Calculated properties

LiPbAlF6 in P6322 was studied in r2SCAN meta-GGA, where its magnetization M equals 0.00 μB per atom.